r2SCAN meta-GGA predicts that Co3NiMn4 [Im-3m] has a calculated band gap of 0.00 eV.

r2SCANh predicts that Cs3KNa2P3H3 [R3] (remark: doubtful: it includes the strain energy of another functional's geometry) has a ΔH_mix relative to CsNaPH (P3m1) and CsKPH (P3m1) of -0.225 meV atom⁻¹.

DFT (PBEsol) predicts that a substitutional Pb impurity at the In site in rock-salt InTe (1 in 16) has an electronic DOS in a window of about ±0.4 eV centered on the Fermi energy of 0.431 states/eV per atom.

HSE06 hybrid DFT predicts that a substitutional Y impurity at the Sr site in SrRh2As2 [P21/c] (1 in 8) has an electronic DOS in a window of about ±0.4 eV centered on the Fermi energy of 0.298 states/eV per atom.

vdW-DF-cx predicts that a neutral H vacancy in InHS [P-1] (24-atom cell) has a net spin magnetization integrated over the cell of 0.997 μ_B.

SevenNet-0 (machine-learned potential) predicts that Hf2CN4(10-11) [P-3m1] (8.5 Å film) has a surface energy per unit area of 0.82 J/m².

HSE06 hybrid DFT gives O substituting for S in CuHfNS [R-3m] (1 in 8) a calculated largest energy gap near the Fermi level of 1.808 eV and a calculated HOMO-LUMO energy gap ΔEHL of 1.808 eV.

HSEsol predicts that a sheet of HfVSnS6 [Cm] (2 layers) (remark: doubtful) has an electron affinity χ of 5.99 eV.

MACE-MPA-0 (machine-learned potential) predicts that IrPtNi2Al4 [I4mm] has a B0 of 189 GPa.

r2SCAN meta-GGA gives epsilon-TaN(10-10) [P-62m] (12.0 Å film) an electronic DOS in a window of about ±0.2 eV centered on the Fermi energy of 0.324 states/eV per atom.

DFT-LDA gives Cd2Zn3STe4 [R3m] (remark: doubtful: it includes the strain energy of another functional's geometry) a heat of formation of -0.40 eV atom⁻¹.

optB88-vdW gives TiSi2O6 [Cc] (remark: doubtful: it includes the strain energy of another functional's geometry) a ΔH_mix relative to SiO2 (C2/c) and TiO2 (C2/c) of 35.76 meV atom⁻¹.